amorphous SiO2 with 4.1 OH per nm², etch step (*O)SiF3 + HF(g) + iPrOH(g) → *OH + CH3(CH(CH3)(OH))(g) + SiF4(g) (HF breaking the last Si-O back bond, with iPrOH as the proton's relay; once the site has reacted with 2 HF), at the Si that starts bonded to F at 1.56, F at 1.57, F at 1.57 and O at 1.60 Å, whose 1.60 Å bond breaks, 1.45 nm² cell by r2SCAN+rVV10 (remark: one patch of a glass that a learned potential made; one site of one small amorphous model; the surface is metastable, as it has a lower form) -> zero-point correction to the co-adsorption energy of both molecules before reaction 0.13 eV, zero-point correction to the reaction energy (from the separated reactants to the separated products) 0.07 eV